* Er₃GaO (erbium gallium oxide) [Pm-3m, No. 221]: PBEsol lattice constant a 4.647 Å, density 9.723 g/cm³, mean distance to the nearest neighbour 2.516 Å, mean distance from Er to its 2 nearest neighbours 2.323 Å
* Fe₆Co₃Pt₄Ni₃ intermetallic [Cmmm, No. 65], Al on the Fe site (Al(Fe)) (next to 2 Co, 4 Fe, 2 Ni and 4 Pt), site fraction 1/12: PBEsol+DMFT largest lasting moment of a d shell in the paramagnet 2.561 μB, largest instantaneous moment of a d shell 2.782 μB
* Nb₃MoAl₄ intermetallic [I4mm, No. 107]: SevenNet-l3i5 (machine-learned potential) bulk modulus 146 GPa
* Cu₂FeGeSe₄ [Fmm2, No. 42]: BEEF-vdW density of states within about 0.4 eV of the Fermi level 0.331 states/eV per atom, largest spin moment on one atom 3.016 μB